Zn19S18 (space group P3m1), (10-11) surface by r2SCAN (remark: may be polar) -> surface energy 0.96 J/m²
tetragonal Al₅GeP₄(100) surface (space group I4̄m2) by PBEsol -> surface energy 0.93 J/m²
monoclinic ZrSb₂O₇(111) surface (space group C2/c) by r2SCAN -> surface energy 1.19 J/m²
PaV26 (space group Im-3m), (100) surface by r2SCAN -> surface energy 2.42 J/m²
cubic Sc₂Os(311) surface (space group Fd3̄m) by r2SCAN -> surface energy 1.60 J/m²
Ca2BiTaO6 (space group R3), (01-12) surface by r2SCAN -> surface energy 1.04 J/m²
rhombohedral Tl₆SiCS₇(112̄0) surface (space group R3) by r2SCAN+rVV10 -> surface energy 0.26 J/m²
trigonal RhTc₂O₆(101̄1) surface (space group P3̄1m) by r2SCAN -> surface energy 1.28 J/m²
monoclinic CaLaAlHfO₆(112̄) surface (space group Pc) by r2SCAN -> surface energy 1.44 J/m²
trigonal Ra₂P(0001) surface (space group P3̄m1) by r2SCAN+D4 -> surface energy 0.23 J/m²
orthorhombic Li₂Pt₃Cu₂(100) surface (space group Ibam) by r2SCAN -> surface energy 1.20 J/m²
orthorhombic K₂CdH₄(210) surface (space group Pnma) by r2SCAN -> surface energy 0.24 J/m²
monoclinic Pb₂MoO₅(310) surface (space group C2/m) by r2SCAN -> surface energy 0.35 J/m²
orthorhombic CoPt(111) surface (space group Cmcm) by r2SCAN -> surface energy 1.91 J/m²
orthorhombic RhPd₄Ga₂Ge(201) surface (space group Pbam) by r2SCAN+rVV10 -> surface energy 1.52 J/m²
Pa3BrO8 (space group C2/m), (001) surface by r2SCAN+rVV10 -> surface energy 0.46 J/m²
hexagonal RuIr₂Zn₉(202̄1) surface (space group P6₃/mmc) by r2SCAN -> surface energy 1.30 J/m²
orthorhombic HoPd₂Ge(110) surface (space group Pnma) by r2SCAN -> surface energy 1.30 J/m²
NaCaPt6Ag2B2 (space group P6/mmm), (0001) surface by r2SCAN -> surface energy 1.15 J/m²
monoclinic Y₄Pt₉Al₂₄(201̄) surface (space group C2/m) by r2SCAN -> surface energy 1.62 J/m²
tetragonal SrPd₂As₂(112) surface (space group P4/mmm) by r2SCAN -> surface energy 0.71 J/m²
Cd4(BH4)I7 (space group P3m1), (11-22) surface by r2SCAN+rVV10 (remark: perhaps lowered by a distortion) -> surface energy 0.20 J/m²
NaSn6Ge24MoTe32 (space group P1), (100) surface by r2SCAN+rVV10 -> surface energy 0.37 J/m²
rhombohedral TaNi(0001) surface (space group R3̄m) by r2SCAN -> surface energy 2.44 J/m²
Ba3SrSn2RuO10 (space group Cmc21), (113) surface by r2SCAN (remark: may be polar) -> surface energy 0.77 J/m²
tetragonal SrLa₂Se₄(100) surface (space group I4̄2d) by r2SCAN (remark: may be polar) -> surface energy 0.84 J/m²
orthorhombic Pd₉Au₂Hg₂InSb₂(010) surface (space group Cmmm) by r2SCAN -> surface energy 0.60 J/m²
orthorhombic Ga₅As₃S₃(110) surface (space group Pna2₁) by r2SCAN+rVV10 (remark: perhaps lowered by a distortion) -> surface energy 0.64 J/m²
cubic Li₃La₃Sb₄(100) surface (space group I4̄3d) by r2SCAN (remark: may be polar) -> surface energy 0.65 J/m²
HfPt5Si (space group P4/mmm), (112) surface by r2SCAN -> surface energy 1.59 J/m²
Co3Ga2Ge2 (space group Cmmm), (010) surface by r2SCAN -> surface energy 0.69 J/m²
tetragonal RbLaIr₄Ge₂Si₂(001) surface (space group P4/mmm) by r2SCAN -> surface energy 0.37 J/m²